First-principles data

Al₃Ac (space group P6₃/mmc, no. 194), (101̄0) face | r2SCAN | surface energy 0.95 J/m²
CdCu₂Ge₃S₈ (space group P4̄, no. 81), (101) face, alternative slab cut | r2SCAN (remark: may be polar) | surface energy 0.50 J/m²
AlPdTe₂ (space group I4̄2d, no. 122), (213) face | r2SCAN+rVV10 | surface energy 0.25 J/m²
RhTe2 (space group Pa-3), (100) surface | r2SCAN+rVV10 | surface energy 0.67 J/m²